Simulation summary

HSE06@PBE predicts that a sheet of In3Ga3Se4Te2 (Cm) (1 layer) has an ionization energy of 5.95 eV.
HSE06@PBE gives the (112̄0) facet of rhombohedral PbSiC₂ (R3m, rhombohedral) (d_slab = 6.8 Å) (remark: doubtful: the step to a band edge, which was taken from another method's bands, may not hold here) an ionization energy of 4.02 eV.
HSEsol predicts that a two-dimensional (2D) nanosheet of Janus SnSSe (2-layer slab) (remark: doubtful) has an ionization energy of 6.42 eV.
DFT-HSE06 gives the (110) facet of zinc-blende copper(I) chloride (F4̄3m, cubic) (d_slab = 11.5 Å) (remark: doubtful: the cells may differ in a second way, such as a distortion that only some of them made, so their differences needn't come from the stated change) an ionization energy of 6.61 eV.
revTPSS gives the (100) facet of tetragonal In₅P₂As₂Sb (I4̄m2, tetragonal) (d_slab = 8.6 Å) an ionization energy of 4.72 eV.
DFT-PBE predicts that the (0001) facet of rhombohedral InGaO₃ (R3̄, rhombohedral) (d_slab = 4.7 Å) has an ionization energy of 5.23 eV.
DFT (LDA) predicts that the (001) facet of α-cristobalite silica (d_slab = 5.2 Å) has an ionization energy of 8.29 eV. When SiO2 (amorphous) is measured, the ionisation energy is 9.4 eV.
revPBE predicts that the (010) facet of orthorhombic Ga₃As₂Sb (Imm2, orthorhombic) (d_slab = 18.5 Å) has an ionization energy of 4.34 eV.
DFT-PBEsol gives the (101̄0) facet of wurtzite gallium phosphide (P6₃mc, hexagonal) (d_slab = 6.6 Å) an ionization energy of 5.30 eV. Experiment gives GaP (F-43m) an ionisation energy of 6 eV (approximate).
DFT-PBEsol gives the (112̄0) facet of trigonal AlBNSb (P3m1, trigonal) (d_slab = 6.8 Å) an ionization energy of 4.44 eV.
DFT-PBE gives the (101̄0) facet of trigonal ordered Ge₀.₇₅Sn₀.₂₅ (P3̄m1, trigonal) (hydrogen-terminated film, 7.2 Å thick) an ionization energy of 4.42 eV.
PW91 gives the (100) facet of tetragonal Mg₂CaSn₂S₅ (I4/mmm, tetragonal) (d_slab = 4.0 Å) an ionization energy of 4.99 eV.
HSE06@PBE gives the (001) facet of CaC2-type barium peroxide (d_slab = 3.4 Å) an ionization energy of 5.50 eV.
r2SCAN+D3(BJ) predicts that a sheet of MnS2 (P-1) (2 layers) has an ionization energy of 5.89 eV.
DFT-PBE gives the (112̄0) facet of rhombohedral Sr₂Cl₂BrI (R3m, rhombohedral) (d_slab = 4.8 Å) an ionization energy of 6.35 eV.
DFT (LDA) predicts that a two-dimensional (2D) nanosheet of monoclinic Bi₂Sb₂S₃Te₃ (Cm, monoclinic) (2-layer slab) has an ionization energy of 5.27 eV.
PW91 gives the (110) facet of cubic HfPtSi (F4̄3m, cubic) (d_slab = 4.3 Å) an ionization energy of 3.77 eV.
LAK gives the (110) facet of R-niobium(V) oxide (d_slab = 3.7 Å) an ionization energy of 7.09 eV. In the lab, Nb2O5 (phase not stated) shows an ionisation energy of 7.79 eV.
DFT-r2SCAN gives the (010) facet of orthorhombic GaAl₂AsSb₂ (Imm2, orthorhombic) (d_slab = 19.1 Å) an ionization energy of 5.01 eV.
PW91 predicts that the (112̄0) facet of hexagonal diamond silicon (hydrogen-terminated film, 5.7 Å thick) has an ionization energy of 5.30 eV.
DFT-r2SCAN gives the (010) facet of orthorhombic In₃PAsSb (Imm2, orthorhombic) (d_slab = 10.9 Å) an ionization energy of 4.86 eV.
DFT (LDA) gives the (112̄0) facet of rhombohedral ordered PbTe₀.₅S₀.₅ (R3̄m, rhombohedral) (d_slab = 8.9 Å) an ionization energy of 5.02 eV.
PBEsol+D3 predicts that the (010) facet of monoclinic Ga₃AlP₂As₂ (Cm, monoclinic) (d_slab = 6.0 Å) has an ionization energy of 5.27 eV.
DFT-r2SCAN gives a two-dimensional (2D) nanosheet of InBiSb₄Se₆Te₃ (remark: doubtful) an ionization energy of 5.57 eV.